We ran GGA-PBEsol on CrGe2 (Fmmm) (remark: doubtful: it relaxed to a cell whose proportions differ from the given one's by over 8%) and found that its calculated band gap is 0.0 eV. We ran r²SCAN on InTl3K2Br6 (C2, monoclinic) and found that its volume per atom is 37 Å³/atom.